Q: What does r²SCAN+rVV10 give for NbPd₃Te₃ (No. 11)?
A: The mean atomic volume is 21.6 A^3/atom.

Q: What does r²SCAN+rVV10 give for La₂Ni₂Se₅ (No. 62) (spin-restricted)?
A: The mean atomic volume is 21.7 A^3/atom.

Task: estimate the DFT (r2SCAN) result for MnFe₂Ru (No. 123).
Answer: site magnetic moment (max.) 3.59 μ_B, saturation magnetic polarisation J_s 0.54 T, abs((N_↑ − N_↓)/(N_↑ + N_↓)) at E_F 44 % and energy by which FM order is favored over the best competing order -253 meV per magnetic atom

Q: What does DFT (r2SCAN) give for SrRu₂SiBi₂ (No. 1) (remark: the magnetic order is undecided)?
A: The magnetic moment is 0.01 Bohr magnetons per atom.

Task: estimate the r²SCAN+rVV10 result for Ge₂SiS₆ (No. 84).
Answer: mean atomic volume 23.2 A^3/atom

Q: What does DFT (r2SCAN) give for Ac2Fe2GeSi3 (Amm2)?
A: The site magnetic moment (max.) is 2.35 μ_B, the saturation magnetic polarisation J_s is 0.00 T, the abs((N_↑ − N_↓)/(N_↑ + N_↓)) at E_F is 0.00 % and the energy by which FM order is favored over the best competing order is -26.3 meV per magnetic atom.

Q: What does diffusion Monte Carlo on cohesion (with LDA's fixed nodes) give for CO₂ (No. 136)?
A: The DMC atomization energy per atom is 5.74 eV atom⁻¹.

Task: estimate the DFT (r2SCAN) result for MgNi2H3 (I4/mmm) (remark: the crystal is unstable).
Answer: H₂ release energy 0.19 eV per molecule